{"compound": "aqueous [Co(C7H6N2)(OH)(H2O)3]⁺", "system": "trigonal bipyramidal, quartet, ligand bound by 1 ring N, protonated at ring N; ligand, in any protonation state: benzimidazole", "method": "B3LYP-D4/C-PCM with 12 explicit outer waters", "avg. d(Co–N_ring) [Å]": 2.038, "mean Co–OH bond distance [Å]": 1.966, "mean Co–O(H2O) bond length [Å]": 2.156, "number of hydrogen bonds accepted from the solute by outer-shell water molecules": 8, "number of H-bonds accepted by the solute from the outer waters": 5}